First-principles data

rock-salt YAs (Fm-3m); r2SCAN; calculated density 5.51 g/cc; E_coh per atom 5.31 eV atom⁻¹; DOS(EF) 0.076 per eV per atom [measured: density 5.59 g/cm³ (298 K), cohesive energy 1043 kJ/mol (heats of formation)]